CsAlS₂ in #15, [010] axis strained uniaxially by -1.5% by PET-OMAD-S (machine-learned potential) → volume 30 Å^3/atom
Mo₂WRu₄Co in #12 by rSCAN → theoretical E_gap 0.0 eV
Sc₅Sb in #65 by DFT-r2SCAN → maximum first-shell Sb–neighbour separation r_max 3.309 Å
C18H10F2N2O4 in P-1 by r2SCAN-L (remark: doubtful: it includes the strain energy of another functional's geometry) → formation enthalpy -0.3 eV/atom
Hf₄FeIr₃ in #139 by DFT-PBEsol (remark: doubtful: the result may have an error that comes from the set-up or the analysis) → bulk elastic modulus 185 GPa
Hf₃VSe₈ in #166 by rev-vdW-DF2 → volume 24 Å^3/atom
Sc₄NiPt₂Pd in #166 by MACE-MPA-0 (machine-learned potential) → lowest zone-center optical phonon frequency (negative if imaginary) 48.98 cm⁻¹
TaVS₄ in #12 by vdW-DF2 (remark: doubtful: it includes the strain energy of another functional's geometry) → formation enthalpy -1.0 eV/atom